{"formula": "Ti4Al3", "sg": "#191", "case": "+3% shear deformation between [1-100] and [0001]", "xc": "EAM (force field)", "remark": "doubtful: it relaxed to a cell whose proportions differ from the given one's by over 8%", "frequency of the lowest Γ-point optical mode (negative values denote imaginary frequencies) [cm-1]": 138.9}
{"formula": "NbWS3Se", "sg": "#156", "xc": "r²SCAN+D3(BJ)", "frequency of the lowest Γ-point optical mode (negative values denote imaginary frequencies) [cm-1]": 24.02}
{"formula": "Cu2SnTe3", "sg": "Imm2", "case": "+2% biaxial strain in the (010) plane", "xc": "DFT (r2SCAN)", "frequency of the lowest Γ-point optical mode (negative values denote imaginary frequencies) [cm-1]": 48.79}
{"formula": "Pb2SiGe3", "sg": "#8", "case": "at p = 6 GPa", "xc": "PET-OMat-S (machine-learned potential)", "frequency of the lowest Γ-point optical mode (negative values denote imaginary frequencies) [cm-1]": 26.50}
{"formula": "KHI2", "sg": "#140", "case": "(001) plane strained biaxially by +3%", "xc": "DFT-PBEsol", "frequency of the lowest Γ-point optical mode (negative values denote imaginary frequencies) [cm-1]": 26.80, "orientationally averaged electronic relative permittivity ε_r,∞": 3.557, "long-wavelength refractive index n_∞ averaged over polarisation directions": 1.886, "refractive index difference n_e − n_o": -0.281}
{"formula": "CrSi2 (chromium disilicide)", "sg": "#70", "xc": "PET-OMat-S (machine-learned potential)", "frequency of the lowest Γ-point optical mode (negative values denote imaginary frequencies) [cm-1]": 185.4}
{"formula": "stannite copper zinc germanium selenide", "sg": "#121", "case": "(001) plane strained biaxially by +2%", "xc": "MACE-MPA-0 (machine-learned potential)", "frequency of the lowest Γ-point optical mode (negative values denote imaginary frequencies) [cm-1]": 61.17}
{"formula": "PS2", "sg": "C2", "xc": "MACE-MPA-0+D3(BJ) (machine-learned potential)", "frequency of the lowest Γ-point optical mode (negative values denote imaginary frequencies) [cm-1]": 29.52}
{"formula": "Ca4AsSbO", "sg": "#107", "case": "(100) plane strained biaxially by +1.6%", "xc": "MACE-MPA-0 (machine-learned potential)", "frequency of the lowest Γ-point optical mode (negative values denote imaginary frequencies) [cm-1]": 74.51}
{"formula": "CaZnO2", "sg": "#115", "xc": "DFT-PBEsol", "frequency of the lowest Γ-point optical mode (negative values denote imaginary frequencies) [cm-1]": 185.8, "orientationally averaged electronic relative permittivity ε_r,∞": 4.589, "long-wavelength refractive index n_∞ averaged over polarisation directions": 2.142}
{"formula": "CaRhNiGe2", "sg": "#119", "xc": "DFT-PBEsol", "frequency of the lowest Γ-point optical mode (negative values denote imaginary frequencies) [cm-1]": 124.2}
{"formula": "Sr2AgAuO4", "sg": "#12", "xc": "DFT (r2SCAN)", "frequency of the lowest Γ-point optical mode (negative values denote imaginary frequencies) [cm-1]": 58.15}